Simulation summary

| compound | symmetry | case | theory | remark | result |
|---|---|---|---|---|---|
| dissociation of Ru(cyclo[CH2CHCHCHCHCH])* into Ru* and cyclo[CH2CHCHCHCHCH]* on the Al/Ru-terminated RuAl(110) surface | - | - | harmonic transition-state theory on RPBE//rev-vdW-DF2 | an adsorbate's ring lies on the surface, and has nearly left its metal; DFT didn't follow the whole path; further bonds break past the saddle | log10 of the forward rate coefficient in s⁻¹ at 200 °C 0.0; log10 of the forward rate coefficient in s⁻¹ at 300 °C 2.3; log10 of the forward rate coefficient in s⁻¹ at 400 °C 4.0 |
| amorphous In-Ga-Zn oxide (In:Ga:Zn = 2:1:3) | - | O atom (bonded to 4 Zn; 3.86 Å from the defect) at an O vacancy holding one H (charge +1; as H on metal; the missing O was bonded to 1 In, 1 Ga and 2 Zn; nearest metals Zn at 1.8 Å, Zn at 1.9 Å, In at 2.2 Å, Ga at 2.3 Å and Zn at 3.4 Å) | r2SCAN | not checked against measurements; a learned potential made the glass; without the cell's charged background, about 0.2 eV higher per unit of positive charge; with the core hole its sign may differ | initial-state oxygen 1s core-electron binding energy minus its mean value in the film without defects -0.28 eV; ΔEB(O 1s, initial state) with respect to the same site in the defect-free cell -0.01 eV |
| SnO2 (amorphous) | - | reaction Sn-O + HBr → Sn-Br + H-O of one molecule with one Sn-O bond, scission of a representative 2.05 Å bond, with 6 O around the attacked tin and 3 Sn around the leaving oxygen, whose other bonds lie 102° and 130° from it | r²SCAN on r²SCAN+rVV10 geometries | not checked against measurements; a learned potential made the glass; other bonds change too; the search is unsure in glasses with a metal; includes a lasting rearrangement of the glass | reactant complex energy with respect to the isolated molecule and the empty glass 5.30 eV |
| amorphous InZnO_x (In/Zn = 1/2) | - | Zn atom (bonded to 4 O; 2.69 Å from the defect) at an O vacancy with two H 4.3 Å away (charge 0; as two H on metals; the missing O was bonded to 4 In; the metals nearest to the vacant site are In at 2.2 Å, In at 2.7 Å, In at 2.7 Å, In at 2.9 Å and Zn at 3.0 Å) | r2SCAN | such values missed their lab check; a learned potential made the glass; includes a lasting rearrangement of the glass | ⁶⁷Zn NQCC (C_Q) -28.7 MHz; η (EFG) 0.74 |
| gaseous MoCpCl2 | - | name: dichloro(cyclopentadienyl)molybdenum | G0W0@ωB97X-D3(BJ)//ωB97X-D3(BJ) | not checked against measurements | binding energy of occupied level 7, counted from the highest, with levels of like energy grouped 10.7 eV; binding energy of occupied level 8, counted from the highest, with levels of like energy grouped 10.9 eV; binding energy of occupied level 9, counted from the highest, with levels of like energy grouped 11.1 eV; binding energy of occupied level 10, counted from the highest, with levels of like energy grouped 11.2 eV; binding energy of occupied level 11, counted from the highest, with levels of like energy grouped 11.4 eV; binding energy of occupied level 12, counted from the highest, with levels of like energy grouped 11.8 eV |
| ZrSiO4 (amorphous) | - | reaction Si-O + NH3 → Si-NH2 + H-O of one molecule with one Si-O bond, single reaction site chosen for low E_product, 1.68 Å bond, first shell of attacked Si: 4 O, of leaving O: 1 Si and 2 Zr, θ at O = 101° and 129° relative to the bond | r²SCAN+rVV10 | this method missed its lab check on reaction energies; a learned potential made the glass; other bonds change too; the search is unsure in glasses with a metal | energy of reaction from the separated gas molecule and glass, negative when energetically favored -1.07 eV |
| fully OH-passivated Si(111) (one group on each first-layer atom) | - | band of the O-H stretch of OH bonded to Si (3 modes per cell) at the reacting site after the step O-H* + HfCl4 → O-HfCl3* + HCl, slab model with a cell area of 1.2 nm² | r²SCAN+rVV10 | an idealized termination; the product may have lower forms | harmonic vibrational frequency (intensity-weighted average) 3772 1/cm; anharmonic vibrational frequency in the Morse approximation 3583 1/cm; harmonic frequency of the deuterated isotopologue (D replacing H) 2747 1/cm |
| amorphous In-Ga-Zn oxide (In:Ga:Zn = 2:3:1) | - | O atom (bonded to 2 In and 2 Ga; 3.05 Å from the defect) at an O vacancy with one H 2.9 Å away (charge -1; as H on metal; the missing O was bonded to 2 In and 2 Ga; the metals nearest to the vacant site are Zn at 0.9 Å, In at 2.2 Å, In at 2.4 Å, Ga at 2.6 Å and Zn at 3.4 Å) | r2SCAN | not checked against measurements; a learned potential made the glass; metals trap two of the electrons, and in HSE06 such forms are almost never as stable as charge +1; without the cell's charged background, about 0.2 eV higher per unit of positive charge; with the core hole its sign may differ | initial-state oxygen 1s core-electron binding energy minus its mean value in the film without defects 0.02 eV; ΔEB(O 1s, initial state) with respect to the same site in the defect-free cell -0.09 eV |
| polar o-HfO2 co-doped on the cation sublattice with Y (6.25%) and V (6.25%) | - | zero external stress, random alloy modelled by one Hf28Y2V2O64 SQS | r²SCAN+rVV10 | - | average clamped static dielectric constant 33.7; ε11^S (static, a = long axis) 40.9; b-axis static k value at fixed strain 27.2; clamped static relative permittivity along the polar axis c 32.9 |
| H_i close to the Ge(001)–HfO2 boundary | - | 0.5 Å into the Ge from interface 2, the lower (001) face of Ge against HfO2, bonded to 1 O at charge +1, bonded to 1 O at charge -1 | HSE06 | one site in one model; this method missed its lab check | isotropic Ge-73 hyperfine coupling constant of the atom with the largest spin density, charge state 0 -130.1 MHz |
| a-InGaZnO (In:Ga:Zn = 1:3:2) | - | O atom (bonded to 2 Ga and 2 Zn; 2.51 Å from the defect) at an O vacancy (charge 0; the missing O was bonded to 1 In, 2 Ga and 1 Zn; nearest metals In at 1.6 Å, Ga at 2.0 Å, Zn at 2.1 Å, Ga at 2.2 Å and Zn at 3.6 Å) | HSE06 on r²SCAN geometries | such values missed their lab check; a learned potential made the glass | C_Q(¹⁷O) 1.82 MHz |
| bond-switch-generated a-SiO2 of normal density | - | one HF molecule, lowest-energy interstitial site of one cell, centre 2.6 Å from the nearest pristine host atom, shortest contact with the host H···O 1.66 Å, static configuration | r²SCAN+rVV10 | the glass is a bond-switching model | q_Bader(molecule) -0.04 e; internuclear distance of the molecule's bond 0.955 Å; max. glass-atom displacement 0.09 Å; strain energy stored in the glass 0.07 eV |
| 4H-silicon carbide | P6_3mc | Si-on-C antisite next to a Si-on-C antisite (Si_C–Si_C), 4H polytype, charge +1, spin 1/2, on the hexagonal site of C and the hexagonal site of C, about Cs symmetry, nucleus: Si with 4 Si at 2.17 to 2.22 Å, part of the defect and with the most spin, mean of 2 alike | PBEsol on HSE06 geometries | - | N↑ − N↓ in the atom's Voronoi cell 0.157 electrons |
| amorphous InGaO_x (In/Ga = 2/1) | - | O atom (neighbours In at 2.11 Å (which has 6 O), In at 2.18 Å (4 O), In at 2.24 Å (5 O), In at 2.52 Å (7 O); 3.46 Å from the defect) at an O vacancy holding one H (charge -1; as H on metal; the missing O was bonded to 2 In and 2 Ga; nearest metals In at 1.6 Å, In at 2.0 Å, Ga at 2.2 Å, Ga at 3.0 Å and Ga at 3.3 Å) | HSE06 ΔSCF on r²SCAN geometries | not checked against measurements; a learned potential made the glass; it may ionize in a larger cell; metals trap two of the electrons, and in HSE06 such forms are almost never as stable as charge +1; includes a lasting rearrangement of the glass; without the cell's charged background, about 0.2 eV higher per unit of positive charge | O 1s core-level binding energy shift relative to the O average in the defect-free film -1.28 eV |
| wurtzite GaN | P63mc | Li on Ga's site next to Zn on Ga's site, net spin 2 μB at charge -1 and 1 μB at charge -2 | HSE06 | the pair isn't bound at some charges; from an extrapolated curve; such values missed their lab check | relaxation energy in charge state -1, from the equilibrium geometry of charge state -2 0.55 eV; HR factor, q = -1, starting at the q = -2 geometry 13 |
| single Y adatom on 1L-MoTe2 | - | - | r²SCAN+rVV10 | this method missed its lab check on barriers | lowest hopping diffusion barrier 0.399 eV |
| amorphous In-Ga oxide (In:Ga = 1:5) | - | Ga atom (bonded to 4 O; 3.69 Å from the defect) at an O vacancy (charge 0; the missing O was bonded to 3 Ga; nearest metals Ga at 1.5 Å, Ga at 1.6 Å, Ga at 2.3 Å, In at 3.5 Å and Ga at 3.7 Å) | r2SCAN | not checked against measurements; a learned potential made the glass; with the core hole its sign may differ | initial-state gallium 1s core-electron binding energy minus its mean value in the film without defects 0.41 eV; ΔEB(Ga 1s, initial state) with respect to the same site in the defect-free cell 0.01 eV |
| beta-silicon nitride | - | Mg substitutional on Si next to a Mg substitutional on Si (Mg_Si–Mg_Si), lowest-energy configuration for each charge state | DD-r²SCAN | not checked against measurements | algebraically smallest eigenvalue of Pij, the elastic dipole tensor, in the -2 charge state with EF at the valence-band edge (positive if the crystal expands) 16.9 eV; intermediate principal value of the elastic dipole tensor (positive = expansive) for charge state -2, Fermi level at the VBM 24.5 eV; P1 in the -2 charge state for EF = Ev (elastic dipole principal values ordered P1 ≥ P2 ≥ P3, positive for dilatation of the crystal) 34.5 eV |
| Rh(CH2CHCH2)(CO) adsorbed on Rh(100) | - | - | RPBE//rev-vdW-DF2 | the same calculation in rev-vdW-DF2 missed its lab check | formation energy (reference phases: Rh(s), CH4(g), H2O(g), H2(g)) 4.69 eV |
| (110) face of bare niobium | - | ordered monolayer of the carboxylic acid C19H38O2 (R-COOH → RCOO* + ½ H2, R = octadecyl), areal density 5.21 nm⁻², 2-molecule supercell | rev-vdW-DF2 | this kind of calculation missed its lab check; such tilts were far too large; a carboxylate has bent over, and binds through its carbon too | average angle between the molecular tails and the surface normal 31.5 degrees |
| cubic Ga7AlAs8 | F-43m | Ge substitutional on Ga (Ge_Ga), chemically ordered alloy, 4a site, 4 As neighbors, mean bond length 2.46 Å | DD-RSH-CAM | - | r_min(Ge–As), charge state q = +1 2.45 Å; displacement of Ge from the lattice site in charge state +1 0.01 Å; r_min(Ge–As), charge state q = 0 2.48 Å; displacement of Ge from the lattice site in charge state 0 0.07 Å |
| a-InGaZnO (In:Ga:Zn = 2:1:2) | - | O atom (neighbours Ga at 1.86 Å (which has 5 O), Zn at 1.89 Å (5 O), Zn at 1.90 Å (4 O); 3.94 Å from the defect) at an O vacancy (charge +2; the missing O was bonded to 3 In and 1 Zn; nearest metals Zn at 2.0 Å, In at 2.2 Å, In at 2.6 Å, Zn at 2.8 Å and In at 3.2 Å), 1 eV line broadening, absolute energy scale set by the measured peak of ZnO | LAK with a full core hole on r²SCAN geometries | not checked against measurements; a learned potential made the glass | O K-edge absorption cross section at the 1st of 6 peaks 0.99 Mb; O K-edge XANES peak height (absolute cross section, 2nd of 6 peaks) 0.95 Mb; photoabsorption cross-section σ at the 3rd of 6 O K-edge peaks 0.58 Mb; O K-edge XAS intensity at the top of peak 4 of 6 (as a cross section) 0.49 Mb; O K-edge XAS intensity at the top of peak 5 of 6 (as a cross section) 0.51 Mb; O K-edge XAS intensity at the top of peak 6 of 6 (as a cross section) 0.42 Mb |
| amorphous GaZnO_x (Ga/Zn = 2/1) | - | O atom (bonded to 2 Ga and 1 Zn; 3.47 Å from the defect) at an O vacancy (charge +2; the missing O was bonded to 2 Ga and 1 Zn; nearest metals Ga at 2.0 Å, Ga at 2.3 Å, Zn at 2.5 Å, Ga at 3.1 Å and Ga at 3.4 Å) | HSE06 on r²SCAN geometries | such values missed their lab check; a learned potential made the glass; includes a lasting rearrangement of the glass | C_Q(¹⁷O) -4.59 MHz |
| Ti-site Ru in amorphous Ti47N33O20 | - | averaged over the different sites | r2SCAN | not checked against measurements; a learned potential made the glass; sites were chosen for an easy hop of the host's atom | dopant–vacancy pair binding energy, adjacent Ti vacancy, positive if attractive -0.25 eV; ΔQ relative to Ti self-diffusion (ΔEm − Eb, vacancy mechanism, Eb > 0 for attraction) 0.16 eV |
| aluminum nitride | - | W substitutional on Al (W_Al), charge +1, spin 1, about C3v symmetry, nucleus: Al with 4 N at 1.89 to 1.91 Å, 3.26 Å from the atom with the most spin, mean of 3 alike | PBEsol on HSE06 geometries | the isotropic part lacks core polarization | isotropic component of the aluminum-27 hyperfine interaction 11.0 MHz; axial part b of the aluminum-27 hyperfine interaction (A∥ = A_iso + 2b) 1.08 MHz |
| hydroxylated bixbyite In2O3(111), with 3.4 bridging OH per nm² | - | band of the skeletal bend at Mo bonded to Cl and three O (mixed with the skeletal bend at In bonded to six O; In-O stretch of O bonded to In and Mo; 2 modes per cell) at the reacting site after the step O-H* + MoO2Cl2 → O-MoO2Cl* + HCl, 1.8 nm² cell | rev-vdW-DF2 | not checked against measurements; the product may have lower forms | per-cell infrared absorption intensity for light polarized normal to the surface 0.6 km/mol |
| R3m-phase InGaZnO4 doped on the Ga site at P/(P + Ga) = 11.1 at.% (1.4×10²¹ P atoms/cm³) | - | crystalline, Ga and Zn in distinct layers, ordered neutral dopants, lattice constants fixed at pristine r2SCAN values, dopant site symmetry m, SOC neglected | r2SCAN | not checked against measurements; another form is close in energy, and other methods may prefer it | EF − EC (undoped host with the same number of electrons in jellium) 1.888 eV |
| polar orthorhombic (Pca21) ZrO2 with Sn on 6.25% of the cation sites | - | (111) film at -2% biaxial strain, one quasi-random Zr30Sn2O64 cell, single domain, axis 1 the long one and 3 along the polarization as counted from fluorite | r²SCAN+rVV10 | not checked against measurements | piezoelectric constant e33 -2.32 C/m²; piezoelectric constant e31 -1.54 C/m²; piezoelectric constant e32 -2.10 C/m²; piezoelectric constant e15 -0.20 C/m²; piezoelectric constant e24 0.68 C/m² |
| gaseous AlH(OH)2 | - | name: hydridodihydroxoaluminium | binary-encounter-Bethe (BEB) theory on G0W0 levels//ωB97X-D3(BJ) | not checked against measurements | electron energy at which the ionization cross section peaks 82 eV |
| clean (0001) surface of ruthenium | - | band of the antisymmetric C-H stretch of CH2 bonded to C and three Ru (one mode per cell) at the reacting site before the step Et* → CH2=CH2* + H* (earlier: Et is adsorbed alone), slab model with a cell area of 1.0 nm² | r²SCAN+rVV10 | - | average length of the stretching bonds 1.152 Å; longitudinal Cartesian force constant between the bonded atoms 17.4 eV/Å² |
| cubic vanadium | Im-3m | F–vacancy complex, exposed to HF and H2 at 1 bar each, equilibrium vacancy population, compound formation suppressed | r²SCAN+rVV10 on rescaled r²SCAN geometries | not checked against measurements; run without spin, though r2SCAN would give the crystal moments | log₁₀ solubility of F (F/host atomic ratio) at 100 °C -24.9; log₁₀ solubility of F (F/host atomic ratio) at 400 °C -15.5; log₁₀ solubility of F (F/host atomic ratio) at 800 °C -11.1 |
| bare (110) surface of RuO2 | - | ordered monolayer of the phosphonic acid C18H39O3P (R-PO(OH)2 → RPO3H* + H*, R = octadecyl, H* on a surface anion), areal density 3.4 nm⁻², 2-molecule supercell | optB88-vdW on rev-vdW-DF2 geometries | this kind of calculation missed its lab check; r2SCAN+rVV10's magnetism here may be an artefact; such changes were mostly too negative; noisy by about 0.05 eV; a proton has passed between the heads, so the equation gives their average form; without spin, though the layer may be magnetic | work-function modification Δϕ due to the coating -0.53 eV |